DFT results

PBEsol on HSE06 geometries run on sapphire (aluminum oxide), silicon-on-aluminum substitution complexed with a silicon-on-aluminum substitution (Si_Al–Si_Al), charge +1, spin 1/2, about C1 symmetry, nucleus: O with 3 Al at 1.80 to 1.91 Å, 2.3 Å from the atom with the most spin (remark: this charge is never the stable one) finished: isotropic ¹⁷O hyperfine coupling a = -89.4 MHz, axial ¹⁷O hyperfine coupling b (A∥ = a + 2b) = -10.8 MHz, quadrupole coupling eQVzz/h of ¹⁷O = 2.03 MHz, net spin on the atom (in its Voronoi cell) = 0.082 electrons
HSE06 run on ferroelectric orthorhombic hafnia, silicon-on-hafnium substitution complexed with an oxygen vacancy (Si_Hf–V_O), charge -3, spin 1/2, on the O site with 3 Hf at a mean 2.10 Å, about C1 symmetry, nucleus: O with 1 Si at 1.79 Å and 2 Hf at 2.08 to 2.11 Å, 1.79 Å from the atom with the most spin (remark: the electron may be partly the host's own) finished: isotropic ¹⁷O hyperfine coupling a = -26.0 MHz, axial ¹⁷O hyperfine coupling b (A∥ = a + 2b) = -3.51 MHz, quadrupole coupling eQVzz/h of ¹⁷O = -3.18 MHz, field-gradient asymmetry η = 0.66, net spin on the atom (in its Voronoi cell) = 0.025 electrons, net s spin on the atom (in its PAW sphere) = 0.003 electrons
r2SCAN on HSE06 geometries run on HZO (HfZrO4) (space group Pc), tungsten-on-hafnium substitution (W_Hf), polar orthorhombic phase, Hf and Zr in alternate (001) planes, charge -2, spin 1, about C1 symmetry, nucleus: O with 2 Zr at 2.12 to 2.24 Å, 1 W at 2.18 Å and 1 Hf at 2.24 Å, 2.18 Å from the atom with the most spin (remark: this charge is never the stable one; in a test radical the isotropic part was over 25% off the all-electron value) finished: isotropic ¹⁷O hyperfine coupling a = -8.17 MHz, axial ¹⁷O hyperfine coupling b (A∥ = a + 2b) = 2.11 MHz
PBEsol on HSE06 geometries run on monoclinic ZrO2 (space group P21/c), N on O's site next to Ti on Zr's site, charge +2, spin 1/2, on the O site with 3 Zr at a mean 2.09 Å, about C1 symmetry, nucleus: O with 1 Ti at 1.94 Å and 2 Zr at 2.14 to 2.23 Å, 2.47 Å from the atom with the most spin finished: isotropic ¹⁷O hyperfine coupling a = -9.68 MHz, axial ¹⁷O hyperfine coupling b (A∥ = a + 2b) = -10.9 MHz, quadrupole coupling eQVzz/h of ¹⁷O = -1.30 MHz, net spin on the atom (in its Voronoi cell) = 0.072 electrons
DD-PBE0 on HSE06 geometries run on beta-gallium(III) oxide (space group C2/m), iridium-on-gallium substitution (Ir_Ga), charge +2, spin 1, on the Ga site with 6 O at a mean 2.00 Å, about Cs symmetry, nucleus: O with 1 Ir at 1.93 Å and 3 Ga at 1.94 to 2.22 Å, 1.93 Å from the atom with the most spin finished: isotropic ¹⁷O hyperfine coupling a = -3.42 MHz, axial ¹⁷O hyperfine coupling b (A∥ = a + 2b) = 5.05 MHz, quadrupole coupling eQVzz/h of ¹⁷O = -4.10 MHz, net spin on the atom (in its Voronoi cell) = 0.102 electrons
PBEsol on HSE06 geometries run on α-quartz SiO2 (space group P3221), As on Si's site next to Zr on Si's site, charge 0, spin 1/2, about C1 symmetry, nucleus: O with 1 Si at 1.63 Å and 1 As at 1.79 Å, 1.79 Å from the atom with the most spin (remark: this charge is never the stable one) finished: isotropic ¹⁷O hyperfine coupling a = -121 MHz, axial ¹⁷O hyperfine coupling b (A∥ = a + 2b) = -30.1 MHz, quadrupole coupling eQVzz/h of ¹⁷O = -6.06 MHz, net spin on the atom (in its Voronoi cell) = 0.183 electrons